DFT results

compound  system  method  remark  result
amorphous indium-zinc oxide (1:5 In:Zn)  O atom (bonded to 1 In and 3 Zn at 1.94 to 2.12 Å), no defects, quench #2  HSE06 on r²SCAN geometries  such values missed their lab check; a learned potential made the glass  ¹⁷O quadrupolar coupling constant C_Q 2.02 MHz
reduced-density amorphous InGaZnO4 (ρ = 5.53 g cm⁻³)  O atom (bonded to 1 Ga and 2 Zn; 3.14 Å from the defect) at interstitial H (charge -1; as a hydroxyl; nearest metals Zn at 2.4 Å, Zn at 2.5 Å, Zn at 2.6 Å, In at 3.3 Å and Ga at 3.4 Å)  HSE06 on r²SCAN geometries  such values missed their lab check; a learned potential made the glass; it may ionize in a larger cell; metals trap two of the electrons, and in HSE06 such forms are almost never as stable as charge +1; includes a lasting rearrangement of the glass; the sign means little, as η is near 1  ¹⁷O quadrupolar coupling constant C_Q -4.98 MHz
amorphous 1:2:1 indium-gallium-zinc oxide  O atom (bonded to 4 Zn at 1.85 to 2.00 Å), no defects, quench #4  r²SCAN  such values missed their lab check; a learned potential made the glass  ¹⁷O quadrupolar coupling constant C_Q -2.00 MHz; electric field gradient asymmetry parameter 0.66
amorphous 5:1:3 indium-gallium-zinc oxide  O atom (bonded to 3 In and 1 Ga; 3.19 Å from the defect) at interstitial H (charge -1; as H on metal; nearest metals In at 1.8 Å, Ga at 2.0 Å, Ga at 2.6 Å, Zn at 2.8 Å and In at 3.4 Å)  r²SCAN  such values missed their lab check; a learned potential made the glass; usually not the lowest form at this charge  ¹⁷O quadrupolar coupling constant C_Q -3.14 MHz; electric field gradient asymmetry parameter 0.24
amorphous 1:3:2 indium-gallium-zinc oxide  O atom (bonded to 2 Ga and 2 Zn at 1.82 to 2.41 Å), no defects, quench #2  LAK on r²SCAN geometries  such values missed their lab check; a learned potential made the glass  ¹⁷O quadrupolar coupling constant C_Q -3.75 MHz
amorphous 2:2:1 indium-gallium-zinc oxide  O atom (bonded to 1 In and 2 Ga; 2.40 Å from the defect) at interstitial H (charge +1; as a hydroxyl; nearest metals Ga at 2.4 Å, In at 2.6 Å, In at 2.7 Å, In at 3.0 Å and Ga at 3.3 Å)  HSE06 on r²SCAN geometries  such values missed their lab check; a learned potential made the glass; includes a lasting rearrangement of the glass  ¹⁷O quadrupolar coupling constant C_Q 5.69 MHz
amorphous gallium-zinc oxide (5:1 Ga:Zn)  O atom (bonded to 2 Ga and 1 Zn; 3.02 Å from the defect) at interstitial H (charge +1; as a hydroxyl; nearest metals Ga at 2.5 Å, Ga at 2.5 Å, Zn at 2.5 Å, Zn at 2.5 Å and Ga at 2.6 Å)  r²SCAN  such values missed their lab check; a learned potential made the glass; includes a lasting rearrangement of the glass  ¹⁷O quadrupolar coupling constant C_Q 5.16 MHz; electric field gradient asymmetry parameter 0.30
amorphous indium-gallium oxide (3:1 In:Ga)  O atom (bonded to 2 Ga; to 1 In and 2 Ga without the defect; 2.47 Å from the defect) at an O vacancy (charge 0; the missing O was bonded to 1 In and 2 Ga; nearest metals Ga at 2.0 Å, In at 2.0 Å, Ga at 2.7 Å, Ga at 3.2 Å and In at 3.5 Å)  HSE06 on r²SCAN geometries  such values missed their lab check; a learned potential made the glass  ¹⁷O quadrupolar coupling constant C_Q -4.81 MHz
amorphous 4:2:3 indium-gallium-zinc oxide  O atom (neighbours Ga at 1.83 Å (which has 4 O), Ga at 1.93 Å (4 O), In at 2.20 Å (5 O); 3.68 Å from the defect) at interstitial H (charge -1; as H on metal; nearest metals Ga at 1.8 Å, In at 1.8 Å, Zn at 2.5 Å, In at 2.8 Å and Ga at 2.8 Å)  HSE06 on r²SCAN geometries  such values missed their lab check; a learned potential made the glass; usually not the lowest form at this charge  ¹⁷O quadrupolar coupling constant C_Q 5.36 MHz; electric field gradient asymmetry parameter 0.43
am-In2O3  O atom (bonded to 3 In; 3.09 Å from the defect) at an O vacancy holding one H (charge +1; as H on metal; the missing O was bonded to 4 In; nearest metals In at 2.0 Å, In at 2.5 Å, In at 2.6 Å, In at 3.0 Å and In at 3.7 Å)  r²SCAN  such values missed their lab check; a learned potential made the glass  ¹⁷O quadrupolar coupling constant C_Q 4.63 MHz; electric field gradient asymmetry parameter 0.65
amorphous In-Ga-Zn oxide (In:Ga:Zn = 1:1:2)  O atom (bonded to 1 In, 1 Ga and 2 Zn; 3.45 Å from the defect) at interstitial H (charge -1; as a hydroxyl; nearest metals Zn at 2.4 Å, Zn at 2.5 Å, In at 2.7 Å, Zn at 2.8 Å and Zn at 3.3 Å)  r²SCAN  such values missed their lab check; a learned potential made the glass; metals trap two of the electrons, and in HSE06 such forms are almost never as stable as charge +1; includes a lasting rearrangement of the glass  ¹⁷O quadrupolar coupling constant C_Q 2.86 MHz; electric field gradient asymmetry parameter 0.48
amorphous 2:1:1 indium-gallium-zinc oxide  O atom (bonded to 2 In, 1 Ga and 1 Zn; 2.92 Å from the defect) at interstitial H (charge -1; as H on metal; nearest metals Ga at 1.8 Å, In at 2.0 Å, Zn at 2.5 Å, In at 3.1 Å and Ga at 3.2 Å)  r²SCAN  such values missed their lab check; a learned potential made the glass; usually not the lowest form at this charge  ¹⁷O quadrupolar coupling constant C_Q 3.17 MHz; electric field gradient asymmetry parameter 0.58
am-Ga2O3  O atom (bonded to 3 Ga; 3.70 Å from the defect) at interstitial H (charge +1; as a hydroxyl; nearest metals Ga at 2.4 Å, Ga at 2.5 Å, Ga at 2.5 Å, Ga at 2.7 Å and Ga at 2.8 Å)  HSE06 on r²SCAN geometries  such values missed their lab check; a learned potential made the glass  ¹⁷O quadrupolar coupling constant C_Q 2.76 MHz
amorphous 1:1:4 indium-gallium-zinc oxide  O atom (bonded to 3 In and 2 Zn; to 3 In and 1 Zn without the defect; 2.72 Å from the defect) at interstitial H (charge -1; as H on metal; nearest metals In at 1.8 Å, Ga at 2.4 Å, Zn at 2.6 Å, Zn at 2.7 Å and Ga at 3.3 Å)  r²SCAN  such values missed their lab check; a learned potential made the glass; usually not the lowest form at this charge  ¹⁷O quadrupolar coupling constant C_Q 1.75 MHz; electric field gradient asymmetry parameter 0.42
amorphous 2:1:3 indium-gallium-zinc oxide  O atom (bonded to 1 In, 1 Ga and 1 Zn; 3.19 Å from the defect) at an O vacancy (charge +2; the missing O was bonded to 2 In, 1 Ga and 1 Zn; nearest metals In at 2.2 Å, Ga at 2.3 Å, In at 2.3 Å, Zn at 2.9 Å and Zn at 3.4 Å)  LAK on r²SCAN geometries  such values missed their lab check; a learned potential made the glass; includes a lasting rearrangement of the glass  ¹⁷O quadrupolar coupling constant C_Q 3.43 MHz
amorphous 2:1:2 indium-gallium-zinc oxide  O atom (bonded to 2 In and 1 Zn; 3.34 Å from the defect) at interstitial H (charge +1; as a hydroxyl; nearest metals In at 2.6 Å, Zn at 2.7 Å, In at 2.7 Å, In at 2.7 Å and In at 2.8 Å)  LAK on r²SCAN geometries  such values missed their lab check; a learned potential made the glass  ¹⁷O quadrupolar coupling constant C_Q 3.85 MHz
amorphous In-Ga-Zn oxide (In:Ga:Zn = 3:1:1)  O atom (bonded to 3 In and 1 Ga; 2.97 Å from the defect) at an O vacancy holding two H (charge 0; as two H on metals; the missing O was bonded to 2 In and 2 Zn; nearest metals Zn at 1.9 Å, In at 2.2 Å, Zn at 2.5 Å, In at 2.5 Å and Zn at 3.0 Å)  r²SCAN  such values missed their lab check; a learned potential made the glass  ¹⁷O quadrupolar coupling constant C_Q -1.28 MHz; electric field gradient asymmetry parameter 0.57
amorphous gallium-zinc oxide (1:1 Ga:Zn)  O atom (bonded to 1 Ga and 2 Zn; 3.99 Å from the defect) at interstitial H (charge -1; as a hydroxyl; nearest metals Ga at 2.5 Å, Ga at 2.5 Å, Zn at 2.5 Å, Zn at 2.6 Å and Zn at 2.8 Å)  LAK on r²SCAN geometries  such values missed their lab check; a learned potential made the glass; metals trap two of the electrons, and in HSE06 such forms are almost never as stable as charge +1  ¹⁷O quadrupolar coupling constant C_Q 4.45 MHz
amorphous Ga-Zn oxide (Ga:Zn = 1:2)  O atom (bonded to 4 Zn at 1.93 to 2.27 Å), defect-free, quenched sample 1  r²SCAN  such values missed their lab check; a learned potential made the glass  ¹⁷O quadrupolar coupling constant C_Q 5.02 MHz; electric field gradient asymmetry parameter 0.28
amorphous 4:1:1 indium-gallium-zinc oxide  O atom (bonded to 2 In and 1 Ga; 3.09 Å from the defect) at an O vacancy holding two H (charge +2; as one H on metal and a hydroxyl; the missing O was bonded to 2 In, 1 Ga and 1 Zn; nearest metals In at 1.6 Å, Ga at 2.4 Å, In at 2.5 Å, Zn at 2.8 Å and In at 3.7 Å)  HSE06 on r²SCAN geometries  such values missed their lab check; a learned potential made the glass  ¹⁷O quadrupolar coupling constant C_Q 5.56 MHz
amorphous In-Ga oxide (In:Ga = 1:1)  O atom (bonded to 4 In; 2.69 Å from the defect) at an O vacancy holding two H (charge 0; as two H on metals; the missing O was bonded to 2 In and 1 Ga; nearest metals Ga at 1.9 Å, In at 2.1 Å, In at 2.2 Å, Ga at 3.6 Å and In at 3.7 Å)  LAK on r²SCAN geometries  such values missed their lab check; a learned potential made the glass  ¹⁷O quadrupolar coupling constant C_Q 2.89 MHz
amorphous indium-zinc oxide (1:2 In:Zn)  O atom (bonded to 3 In and 1 Zn at 1.99 to 2.35 Å), no defects, quench #2  LAK on r²SCAN geometries  such values missed their lab check; a learned potential made the glass  ¹⁷O quadrupolar coupling constant C_Q 2.08 MHz
amorphous 3:2:1 indium-gallium-zinc oxide  O atom (bonded to 2 Ga and 1 Zn; 3.55 Å from the defect) at interstitial H (charge -1; as a hydroxyl; nearest metals Ga at 2.4 Å, Zn at 2.6 Å, In at 2.7 Å, Ga at 2.8 Å and In at 2.9 Å)  HSE06 on r²SCAN geometries  such values missed their lab check; a learned potential made the glass; it may ionize in a larger cell; metals trap two of the electrons, and in HSE06 such forms are almost never as stable as charge +1  ¹⁷O quadrupolar coupling constant C_Q 4.31 MHz
amorphous 10:1:1 indium-gallium-zinc oxide  O atom (bonded to 4 In; 3.05 Å from the defect) at an O vacancy (charge +2; the missing O was bonded to 3 In; nearest metals In at 2.3 Å, In at 2.5 Å, In at 3.0 Å, In at 3.2 Å and In at 3.5 Å)  HSE06 on r²SCAN geometries  such values missed their lab check; a learned potential made the glass  ¹⁷O quadrupolar coupling constant C_Q -1.40 MHz
amorphous 1:3:6 indium-gallium-zinc oxide  O atom (bonded to 1 Ga and 3 Zn; 3.68 Å from the defect) at an O vacancy (charge 0; the missing O was bonded to 1 Ga and 2 Zn; nearest metals Zn at 1.6 Å, Ga at 1.6 Å, Zn at 2.2 Å, Zn at 2.6 Å and Ga at 3.3 Å)  HSE06 on r²SCAN geometries  such values missed their lab check; a learned potential made the glass; the sign means little, as η is near 1  ¹⁷O quadrupolar coupling constant C_Q 1.84 MHz
amorphous 3:1:2 indium-gallium-zinc oxide  O atom (bonded to 3 In and 1 Zn; 3.03 Å from the defect) at an O vacancy holding one H (charge +1; as H on metal; the missing O was bonded to 2 In and 1 Ga; nearest metals In at 2.0 Å, In at 2.4 Å, Ga at 2.4 Å, Ga at 3.2 Å and Zn at 3.5 Å)  r²SCAN  such values missed their lab check; a learned potential made the glass  ¹⁷O quadrupolar coupling constant C_Q -2.69 MHz; electric field gradient asymmetry parameter 0.20
amorphous In-Zn oxide (In:Zn = 1:3)  O atom (bonded to 4 Zn; 3.02 Å from the defect) at an O vacancy holding one H (charge -1; as H on metal; the missing O was bonded to 4 Zn; nearest metals Zn at 1.3 Å, Zn at 1.7 Å, Zn at 1.7 Å, Zn at 2.8 Å and In at 3.3 Å)  LAK on r²SCAN geometries  such values missed their lab check; a learned potential made the glass; it may ionize in a larger cell; metals trap two of the electrons, and in HSE06 such forms are almost never as stable as charge +1; includes a lasting rearrangement of the glass  ¹⁷O quadrupolar coupling constant C_Q 2.54 MHz
amorphous indium-zinc oxide (2:1 In:Zn)  O atom (bonded to 3 In and 1 Zn; 3.89 Å from the defect) at interstitial H (charge -1; as H on metal; nearest metals Zn at 1.7 Å, In at 2.0 Å, Zn at 2.7 Å, In at 2.8 Å and In at 3.2 Å)  HSE06 on r²SCAN geometries  such values missed their lab check; a learned potential made the glass; usually not the lowest form at this charge  ¹⁷O quadrupolar coupling constant C_Q 3.39 MHz